Simulation summary

Formula	Space group	System	Method	Result
Pd13S2	P-1	(103) surface	RPBE	WF 4.78 eV
Sc2Ir2O7	Fd-3m	-	r2SCAN	ΔEf -2.19 eV/atom
Y2PdZn	Amm2	-	r2SCAN	mass per unit volume 6.33 g/cm³; energy relative to the most stable decomposition products 21 meV/atom; cohesive energy of the solid 4.09 eV/atom; electronic DOS g(EF) 0.86 per eV per atom
spinel CdFe2O4	-	start: r²SCAN	spin-polarised G0W0 from r²SCAN	energy separation from the CBM up to the lowest empty d state in one-shot GW on r2SCAN 0.00 eV
ScHf3N4	Cmmm	-	r2SCAN	ΔEf -2.01 eV/atom
Ca3WO6	P2_1/c	-	r2SCAN	net magnetization 0.00 Bohr magnetons per atom
TiMn2B4	Immm	-	r2SCAN	modulus of rigidity (G) 220 GPa; Young's modulus 506 GPa
MnSn4Se5	I4	-	r2SCAN	ΔEf -0.49 eV/atom